First-principles data

4H-polytype SiC, (000$\bar{1}$) surface with bilayer steps, remaining dangling bonds terminated by H, reaction Br* + H* → HBr(g) (recombinative desorption) at an atom of a step's edge and a top atom bonded to it (Si-Br and C-H), 2.62 nm² supercell by r²SCAN+rVV10 => ZPE contribution to the reaction energy, taken to the separated products -0.17 eV
rutile TiO$_{2}$ with 2 Ti replaced by Al and 1 oxygen vacancy in a supercell of 8 formula units, lowest-energy configuration found, (001) film under 0% biaxial strain, space group Cm, ideal rutile axes with a ≤ b, single domain at 0 K and constant strain by LDA (remark: the same calculation in r2SCAN+rVV10 missed its lab check; undoped rutile TiO2 comes out much too soft) => out-of-plane dielectric constant between fields of ±1 MV/cm 66.1, electric-field-induced polarisation at 1 MV/cm along the stiffer of the two film-normal directions 5.56 μC/cm², out-of-plane energy storage density at 1 MV/cm (stiffer polarity) 2.71 J/cm³
amorphous In-Ga-Zn oxide (In:Ga:Zn = 2:3:1), O atom (bonded to 2 In and 2 Zn; 3.80 Å from the defect) at an O vacancy (charge +2; the missing O was bonded to 2 In, 1 Ga and 1 Zn; nearest metals Ga at 1.7 Å, Zn at 2.1 Å, In at 2.4 Å, In at 2.5 Å and In at 3.5 Å) by LAK on r²SCAN geometries (remark: such values missed their lab check; a learned potential made the glass; includes a lasting rearrangement of the glass) => ¹⁷O NMR quadrupolar coupling parameter C_Q -1.66 MHz
otherwise H-terminated Si(001)-(2×1), reaction NH3(g) → NH2* + H* (dissociative adsorption) at the two atoms of one dimer (bare Si and bare Si), 2.36 nm² supercell by r²SCAN+rVV10 => TS distance between the N and Si atoms that become bonded 1.85 Å, TS distance between the H and Si atoms that become bonded 1.83 Å, d(N–H) at the TS (bond cleaved) 1.41 Å, lower limit of the transition-state imaginary frequency 1387 1/cm
aqueous [Y(OH)$_{2}$(H$_{2}$O)$_{5}$]⁺ ion, capped octahedral, singlet by ωB97M-V/SMD//B3LYP-D4 with no outer waters => ε$_{HOMO}$ -10.219 eV, ε$_{LUMO}$ (orbital may be diffuse) 0.400 eV, ΔG$_{solv}$ (implicit solvent) -453.5 kJ mol⁻¹, molecular dipole moment referenced to the center of mass 14.71 D
elementary step CH$_{3}$N(CH$_{3}$)CH$_{2}$C(CH$_{2}$)O* + O* → CH$_{3}$N(CH$_{2}$)CH$_{2}$C(CH$_{2}$)O* + OH* on Cu(111) by rev-vdW-DF2 => TS C···H distance (bond cleavage) 1.44 Å, H–O distance in the transition state, forming bond 1.22 Å, imaginary frequency of the transition state (magnitude, rigid slab) 1413 1/cm, net adsorbate charge at the transition state from Bader analysis -1.42 e, change in forward activation energy on including zero-point energy -0.16 eV
the reaction ZnBr* + H* → Zn* + HBr* on W(110) by RPBE//rev-vdW-DF2 (remark: this method puts whole depositions too far uphill) => reaction energy relative to isolated adsorbed species, without coadsorbate interactions 1.90 eV
the gas-phase dissociation SiHCl2Br → SiHClBr + Cl by ωB97M-V//ωB97X-D3(BJ) (remark: not checked against measurements) => bond cleavage energy at 0 K 4.73 eV
gas-phase reaction [ZnMeI]2 → 2 ZnMeI by a collision-limit estimate on PBE0-D3(BJ) (remark: not checked against measurements) => log10 of the upper limit to the high-pressure-limit rate constant (s⁻¹) at 200 °C 9.3, log10 of the upper limit to the high-pressure-limit rate constant (s⁻¹) at 300 °C 10.5, log10 of the upper limit to the high-pressure-limit rate constant (s⁻¹) at 400 °C 11.4
gas-phase reaction [AlCl2(NEtMe)]2 → 2 AlCl2(NEtMe) by CCSD(T)//PBE0-D3(BJ) (remark: not checked against measurements) => heat of dissociation at 298 K 277.9 kJ mol⁻¹
CH$_{3}$NCH(a) → CH$_{3}$N(a) + CH(a) at the Si-terminated CoSi$_{2}$(111) surface by optB88-vdW//rev-vdW-DF2 (remark: not checked against measurements) => reaction energy relative to isolated adsorbed species, without coadsorbate interactions 1.10 eV
rutile TiO2 (P42/mnm), Cu on Ti's site, charge 0, spin 3/2, about C1 symmetry, nucleus: O with 1 Cu at 1.97 Å and 2 Ti at 2.14 to 2.17 Å, 1.97 Å from the atom with the most spin by HSE06 (remark: a lower, rearranged state exists) => isotropic hyperfine parameter a for ¹⁷O -31.3 MHz, ¹⁷O anisotropic hfi parameter (A∥ − a)/2 -39.8 MHz, ¹⁷O quadrupole coupling constant -13.3 MHz, η 0.36, Voronoi spin population of the atom 1.034 electrons, net s-electron spin within the atom's projector augmented-wave sphere 0.019 electrons
gas-phase reaction e + (ZnBr$_{2}$)2 → ZnBr$_{2}$⁺ + ZnBr$_{2}$ + 2e (dissociative ionisation) by PBE0-D3(BJ)//ωB97X-D3(BJ) (remark: not checked against measurements) => thermodynamic threshold energy at 0 K 11.45 eV
amorphous InGaZnO4, O atom (bonded to 1 Ga and 2 Zn; 1.80 Å from the defect) at interstitial H (charge -1; as a hydroxyl; nearest metals Zn at 2.1 Å, Ga at 2.4 Å, In at 2.5 Å, Zn at 2.6 Å and Zn at 2.7 Å) by r2SCAN (remark: such values missed their lab check; a learned potential made the glass; metals trap two of the electrons, and in HSE06 such forms are almost never as stable as charge +1; includes a lasting rearrangement of the glass) => ¹⁷O NMR quadrupolar coupling parameter C_Q 5.06 MHz, quadrupole asymmetry parameter η 0.53
amorphous In-Zn oxide (In:Zn = 2:1), O atom (bonded to 3 In at 2.05 to 2.34 Å), defect-free, quenched sample 1 by r²SCAN with semicore states (remark: such values missed their lab check; a learned potential made the glass) => ¹⁷O NMR quadrupolar coupling parameter C_Q -4.15 MHz
CH$_{2}$OH adsorbate on Ru(0001) by RPBE//rev-vdW-DF2 (remark: the same calculation in rev-vdW-DF2 missed its lab check) => energy of formation from CH$_{4}$(g), H$_{2}$O(g) and H$_{2}$(g) 1.71 eV
interstitial hydrogen in amorphous indium zinc oxide (In:Zn = 1:1), charge state q = +1, hydroxyl with r(O–Zn) = 1.96, 2.03, 2.07 Å and r(H···O) = 1.5 Å to the next O by r2SCAN (remark: a learned potential made the glass; this method's wavenumbers just missed their lab check) => harmonic O-H stretching frequency 2665 1/cm, R_O-H 1.017 Å, H Bader charge 0.62 e
t-ZrO$_{2}$ (112) slab in vacuum (P42/nmc, 8 cation layers), 1 adsorbed H$_{2}$O per face per 37 Å² surface unit cell, indices based on a 3.6 × 3.6 × 5.2 Å unit cell by r²SCAN+rVV10 (remark: not checked against measurements) => parent bulk phase energy with the monoclinic (P21/c) bulk set to zero 60.9 meV per cation
gas-phase dissociation Ir(C5Me5)(C2H4)2⁻ → Ir(C2H4)2 + C5Me5⁻ by ωB97M-V//ωB97X-D3(BJ) (remark: not checked against measurements; more diffuse functions might bind the anion more; the ion is at best metastable; a dipole-bound anion wouldn't show in this basis) => D(0 K) 1.82 eV
aluminium nitride, silicon substituting for nitrogen ($\mathrm{Si_{N}}$), spin magnetic moments of 1 and 2 μB in charge states +4 and +3, respectively by HISS (remark: it has rearranged away from the named sites; one charge is never the lowest (negative U); an unsure charge correction) => total mass-weighted distortion ΔQ (+4/+3) 4.71 amu^½ Å, largest shift in atomic position between the relaxed +4 and +3 charge states 0.73 Å
gas-phase dissociative ionization e⁻ + [AlMe2Cl]2 → AlMe2Cl⁺ + AlMe2Cl + 2 e⁻ by ωB97M-V//ωB97X-D3(BJ) (remark: not checked against measurements) => thermodynamic threshold energy at 0 K 10.82 eV
ordered Hf$_{0.5}$Zr$_{0.5}$O$_{2}$ (Pc, monoclinic), cobalt substituting for hafnium ($\mathrm{Co_{Hf}}$), spin magnetic moments of 3 and 2 μB in charge states -2 and -3, respectively by HSE06 (remark: such values missed their lab check) => E(q = -2, R$_{eq}$ of q = -3) − E(q = -2, R$_{eq}$ of q = -2) 1.38 eV, Huang–Rhys factor in charge state -2, starting from the geometry of charge state -3 51, effective phonon frequency ħΩ for charge state -2 in the -2/-3 configuration coordinate diagram 23 meV, effective phonon frequency ħΩ for charge state -3 in the -2/-3 configuration coordinate diagram 18 meV
breakup of the free negative ion TaO(NH$_{2}$)$_{3}$⁻ into Ta(NH$_{2}$)$_{3}$⁻ and O fragments by ωB97M-V//ωB97X-D3(BJ) (remark: not checked against measurements; the ion is at best metastable; a dipole-bound anion wouldn't show in this basis) => D(0 K) 8.08 eV
a-InGaZnO (In:Ga:Zn = 2:1:3), O atom (bonded to 3 In and 1 Ga; to 2 In and 1 Ga without the defect; 3.70 Å from the defect) at interstitial H (charge +1; as a hydroxyl; nearest metals Zn at 2.5 Å, In at 2.7 Å, In at 2.7 Å, In at 2.7 Å and Zn at 2.9 Å) by r2SCAN (remark: such values missed their lab check; a learned potential made the glass; includes a lasting rearrangement of the glass) => ¹⁷O NMR quadrupolar coupling parameter C_Q -2.35 MHz, quadrupole asymmetry parameter η 0.34
vacancy-compensated Ba-doped Pca2₁ ZrO$_{2}$, Ba on 3.12% of cation sites and vacancies on 1.56% of O sites, on a (111) polar-phase template at +3% epitaxial strain, in its own energetically favored orientation, one Zr$_{31}$BaO$_{63}$ quasirandom configuration by HSE06 on r²SCAN+rVV10 geometries (remark: not checked against measurements) => energy above the polar Pca2_1 film 0.0 meV per formula unit
H$_{2}$O on H-terminated Si$_{0.5}$Ge$_{0.5}$(100)-(2×1), with one H per dimer atom, intact molecule, surface coverage 0.82 nm^-2 by r²SCAN+rVV10 (remark: one random arrangement of the alloy) => slab deformation energy 0.01 eV, adsorbate contribution to the deformation energy 0.00 eV, interaction energy of the strained adsorbate and surface in the distortion/interaction analysis -0.27 eV, nonlocal dispersion contribution to the adsorption energy -0.10 eV, ΔE$_{ZPE}$ on adsorption 0.05 eV, highest harmonic wavenumber of the adsorbate 3841 1/cm
MoF on C-precovered Mo(110) (10.7 C/nm²), supercell area of 1.12 nm² by optB88-vdW//rev-vdW-DF2 (remark: the same calculation in rev-vdW-DF2 missed its lab check on clean surfaces; the surface itself rearranges; the layer rearranges into a lower form than its reference; the layer has a lower arrangement that the search missed; may include a further rebuilding of the surface) => E$_{form}$ (ref. Mo(s), HF(g), H$_{2}$(g)) -2.00 eV, change in adsorbate binding energy from the clean surface (positive = weakened, negative = strengthened) -1.51 eV
pentamolybdenum trisilicide (I4/mcm, tetragonal), molybdenum antisite on the silicon site ($\mathrm{Mo_{Si}}$), Wyckoff site with multiplicity 8 and point symmetry m.2m by RPBE + dilute-defect thermodynamics with r²SCAN vibrations (remark: not checked against measurements) => log10 c$_{eq}$ (per lattice site) at 400 °C, stoichiometric composition -8.1, base-10 logarithm of the equilibrium number of defects per lattice site at 400 °C in off-stoichiometric material with 0.2 at.% excess molybdenum -2.7, base-10 logarithm of the equilibrium number of defects per lattice site at 400 °C in off-stoichiometric material with 0.2 at.% excess silicon -14.4
amorphous In-Ga-O with In:Ga = 1:2, O atom (bonded to 2 In and 1 Ga; 2.76 Å from the defect) at an O vacancy holding two H (charge 0; as two H on metals; the missing O was bonded to 1 In and 2 Ga; nearest metals Ga at 1.9 Å, In at 2.4 Å, In at 3.1 Å, Ga at 3.3 Å and Ga at 3.4 Å) by HSE06 on r²SCAN geometries (remark: such values missed their lab check; a learned potential made the glass; includes a lasting rearrangement of the glass) => ¹⁷O NMR quadrupolar coupling parameter C_Q 6.74 MHz
bare RuAl(110), C atom (bonded to 3 H and C) of intact adsorbed acetylacetone (enol), coverage 1.00 per nm² by PBEsol ΔSCF on r²SCAN+rVV10 geometries (remark: its lab check passed, but had no case like this) => C 1s BE (vs. E$_{F}$, one-point calibration to experiment) 284.82 eV
amorphous Si$_{3}$N$_{4}$, surface groups: 4.3 NH$_{2}$/nm² + 4.3 NH/nm², reaction Mo(CO)6 → Mo(CO)5* + CO at a full inhibitor layer of CF3COOH (bound by CF3COOH + NH2* → C2O2F3* + NH3; 3.4 per nm²), less one molecule per cell,, at a gas pressure of 10 Pa, in a 1.16 nm² simulation cell by transition-state theory on optB88-vdW//r²SCAN+rVV10 (remark: not checked against measurements; its edge-sharing tetrahedra may be unusually reactive; one patch of a glass that a learned potential made; the slab has a lower form; with estimated vibrations) => log10(r$_{net}$ / s⁻¹) per site at 150 °C, competing reactions neglected -8.5, log10(r$_{net}$ / s⁻¹) per site at 250 °C, competing reactions neglected -7.1, log10(r$_{net}$ / s⁻¹) per site at 350 °C, competing reactions neglected -6.1
O dangling bond (backed by one Si) near the interface of SiO2 on the polar faces of 4H-SiC, 3.3 Å into the a-SiO$_{2}$ from interface 1, (0001) Si face of 4H-SiC in contact with SiO$_{2}$ by TASK (remark: one site in one model; shallow levels aren't counted) => stable charge state at the VBM of 4H-SiC 0.00 e, stable defect charge in the n-type limit (E$_{F}$ = E$_{CBM}$) of 4H-SiC -1 e